DFT results

NbMoZn₄Ga₂(1 1 2) surface (space group P4/mmm); DFT (r2SCAN); E_vac − E_F 4.7 eV
Tm₂GaAs₂ (space group P4/nmm); DFT (r2SCAN); atomic volume 22 Å³ per atom
NbV₂ (space group Fd3̄m); r2SCAN+rVV10; current spin polarization (I_maj − I_min)/(I_maj + I_min) 0.00 %; root-mean-square band velocity at E_F 1.72 10⁵ m/s; min. plasma freq. over all directions 3.27 eV; ρλ 9.5 10⁻¹⁶ Ω m²; product of bulk resistivity and mean free path along the most favourable axis 9.5 10⁻¹⁶ Ω m²; highest ρλ among the transport axes 9.5 10⁻¹⁶ Ω m²
Ag₂CuVO₄ (space group I4̄); r2SCAN+rVV10; heat of formation -1.3 eV/atom
delafossite CuCoO₂ (space group R3̄m); r2SCAN+U; calculated density 6.52 g/cc; decomposition energy ΔE_d (compound minus competing phases) -16 meV per atom
Cs₅KTi₂O₇ (space group P1̄); hybrid DFT (HSE06); calculated minimum direct energy gap 4.93 eV; calculated band gap with SOC 4.92 eV
CaLaFeO₄ (space group Cmc2₁); r2SCAN+U; atomic volume 13 Å³ per atom
BiCuTe2 (space group R3m), temperature: 300, bands: hse06, doping: 20; Boltzmann transport with scattering in proportion to the density of states (r2SCAN's bands fitted to HSE06's, with spin-orbit coupling); thermoelectric power for 10²⁰ electrons/cm³ at 300 K assuming a relaxation time inversely proportional to the density of states 24 uV/K; p-type Seebeck coefficient S (10²⁰ cm⁻³, 300 K, DOS-proportional scattering) 12 uV/K
TlCuO₂ (space group Cmcm); r2SCAN+U; calculated minimum direct energy gap 0.91 eV
BaOs₂B₂ (space group I4/mmm), double counting: fixed, kelvin: 600; r2SCAN+DMFT at 600 K with a fixed double counting; minimum of the magnetic-ion character at the VBM and at the CBM (DMFT, 0 if gapless or if the gap is set by a wide band) 0.00 %
Sn₃As₄ (space group P4̄3m); r2SCAN+rVV10; elastic shear modulus 26 GPa; E-modulus 66 GPa
Ge₉Si (space group R3m), temperature: 300; DFT (r2SCAN); c-axis lattice thermal conductivity at 300 K from the Boltzmann transport equation with r2SCAN 34.62 W/m-K
Sc4Os6AlSi (space group P-3m1); DFT (r2SCAN); elastic shear modulus 50 GPa; E-modulus 138 GPa
Sc₂Al₄C₅ (space group R3̄m); DFT (r2SCAN); heat of formation -0.3 eV/atom
Ba₃SrNiO₅ (space group P4/nmm); HSE06, on the structure from r2SCAN+U; high-frequency dielectric constant ε_∞ 3.80
Sr₂Se₇O₁₆ (space group P1); DFT-PBEsol; magnetization M 0.0 μB/atom